{"formula": "AgSeO3", "sg": "P2_1/m, monoclinic", "case": "in the AgTeO3 lattice", "xc": "DFT-r2SCAN", "mean electron effective mass [m_e]": 1.89}
{"formula": "dipotassium peroxide (KO)", "sg": "Cmce, orthorhombic", "case": "uniaxial strain ∥ [100]: -1.5%", "xc": "DFT-HSE06", "mean electron effective mass [m_e]": 1.07}
{"formula": "Sr4Si3O10", "sg": "I4/mmm, tetragonal", "xc": "DFT-r2SCAN", "mean electron effective mass [m_e]": 0.45}
{"formula": "LiBaAgHfS4", "sg": "P-42c, tetragonal", "xc": "DFT (LDA)", "mean electron effective mass [m_e]": 0.61}
{"formula": "hexagonal diamond elemental silicon", "case": "+0.75% [0001]/[1-100] shear strain", "xc": "DFT-r2SCAN", "remark": "doubtful", "mean electron effective mass [m_e]": 0.27, "experimental value": "unstrained Si (phase not stated): electron mass = 0.19 m_e (lowest value of the anisotropic mass)"}
{"formula": "C2H6Hg2O6S2", "sg": "C2/c, monoclinic", "case": "3 GPa", "xc": "MS0", "mean electron effective mass [m_e]": 0.65}
{"formula": "C5FeSe5", "sg": "C2/c, monoclinic", "case": "(100)-plane biaxial strain: +2%, cell clamped out of plane", "xc": "DFT-HSE06", "mean electron effective mass [m_e]": 2.58}
{"formula": "zirconium orthogermanate (ZrGeO4)", "sg": "R-3m, rhombohedral", "xc": "DFT-r2SCAN", "mean electron effective mass [m_e]": 1.01}
{"formula": "wolframite InTaO4", "sg": "P2/c", "case": "+1% biaxial strain in the (001) plane", "xc": "DFT-r2SCAN", "mean electron effective mass [m_e]": 1.03}
{"formula": "RaAg2SiS4", "sg": "I222, orthorhombic", "case": "+3.6% [010]/[001] shear strain", "xc": "DFT-PBEsol", "mean electron effective mass [m_e]": 0.25}
{"formula": "hexachlorobenzene (perchlorobenzene)", "xc": "rVV10", "mean electron effective mass [m_e]": 0.72}
{"formula": "C4Br4S3", "sg": "P-1, triclinic", "case": "(010)-plane biaxial strain: +1.5%, cell clamped out of plane", "xc": "rVV10", "remark": "doubtful", "mean electron effective mass [m_e]": 1.48}